First-principles data

Q: What does HSE06 on r²SCAN geometries give for an O atom (bonded to 1 In and 2 Zn; to 2 In and 2 Zn without the defect; 3.22 Å from the defect) at an O vacancy (charge 0; the missing O was bonded to 3 In and 1 Zn; nearest metals In at 1.5 Å, In at 2.0 Å, Zn at 2.8 Å, In at 2.8 Å and In at 3.3 Å) in low-density non-crystalline InGaZnO4 (mass density 5.24 g/cm³) (remark: such values missed their lab check; a learned potential made the glass)?
A: The ¹⁷O QCC (C_Q) is 4.77 MHz.